First-principles data

Formula; Symmetry; System; Functional; Remark; Ionisation energy [eV]
LiCaAs; -; (001)-oriented film, t ≈ 8 Å, outermost Ca atoms replaced with Cd; PBEsol+D3; -; 3.99
monoclinic WSi2O6; C2/c, monoclinic; (0 0 1)-oriented surface, 4.8 Å thin film; r2SCAN; -; 5.45
GaAlNP; Pmc21; (110) surface, 6.1 Å film; HISS; -; 6.51
monoclinic BaAgBiS3; P2_1/m, monoclinic; (0 1 0)-oriented surface, 8.2 Å thin film; r2SCAN; -; 4.90
RbK2P; Fm-3m; (110) surface, 14.0 Å film; LDA; -; 2.74
monoclinic CdClI; P2_1/m, monoclinic; free-standing 2D crystal, 2 monolayers; r2SCAN+D3(BJ); -; 6.67
CdHgTe2; Pnma; (001) surface, 12.0 Å film; HSE12s; -; 5.12
cubic Fr2Se; Fm-3m, cubic; (1 1 0)-oriented surface, 11.9 Å thin film; HSE06; -; 3.45
monoclinic ordered Si0.5Ge0.5; C2/m, monoclinic; (0 0 1)-oriented surface, d_slab = 20.1 Å, hydrogen termination; r2SCAN; doubtful: the cell's symmetry or starting geometry may have kept it from a lower structure; 4.66
orthorhombic ordered Cs0.2Rb0.8I; Immm, orthorhombic; (0 0 1)-oriented surface, 13.0 Å thin film; HSE06; -; 5.81
monoclinic ScSb3Se4Te2; Pm, monoclinic; free-standing 2D crystal, 2 monolayers; rVV10; doubtful; 4.11
cubic rubidium hexaiodopalladate; Fm-3m, cubic; (1 1 1)-oriented surface, 6.4 Å thin film; SCAN+rVV10; -; 5.79
Y2BiSbO8; Cmmm; (010) surface, 10.8 Å film; PBEsol; -; 6.86
tetragonal Cd2HgS2Te; I-4m2, tetragonal; (1 0 0)-oriented surface, 10.8 Å thin film; PBEsol; -; 5.31
monoclinic SrH2PbO2Br2; Cm, monoclinic; (0 1 0)-oriented surface, 8.1 Å thin film; PBEsol; -; 5.69
orthorhombic Al3BP3As; Pmm2, orthorhombic; (0 1 0)-oriented surface, 9.3 Å thin film; HSE06; -; 5.40
rhombohedral cesium hexafluoroiodate(V); R-3, rhombohedral; (11-20)-oriented surface, 8.1 Å thin film; HSE06; -; 8.45
rhombohedral ordered Cd0.4Hg0.6S0.4Te0.6; R3m, rhombohedral; (11-20)-oriented surface, 6.6 Å thin film; HISS; -; 5.90
CaHgI2; R-3m; (11-20) surface, 6.6 Å film; r2SCAN; -; 5.78
rhombohedral SbAt3; R-3, rhombohedral; free-standing 2D crystal, 2 monolayers; v2-sregTM; -; 5.78
monoclinic SrIn2I4; C2/m, monoclinic; (1 1 0)-oriented surface, 13.3 Å thin film; r2SCAN; -; 5.42
rhombohedral cobalt(III) chloride; R-3, rhombohedral; free-standing 2D crystal, 1-layer-thick film; MVS; -; 7.31
orthorhombic Ag2SnSe3; Fdd2, orthorhombic; (0 1 0)-oriented surface, 6.4 Å thin film; MS0; -; 5.28
LiC2HO2; P-1; (010) surface, 14.1 Å film; LDA; -; 6.54